{"formula": "NpTl₂I₄Br₂", "sg": "C2/m", "xc": "r²SCAN+rVV10 shifted to the HSE06 gap", "refractive index n at 24° from [100] (λ = 589 nm)": 2.29, "refractive index at 589 nm nearly normal to the ac plane": 2.35, "refractive index (589 nm, 13° from c)": 2.39}
{"formula": "RbYO2", "sg": "R-3m", "xc": "r²SCAN shifted to the HSE06 gap", "ordinary refractive index at 589 nm": 1.87, "index of refraction along c at a wavelength of 589 nm": 1.81}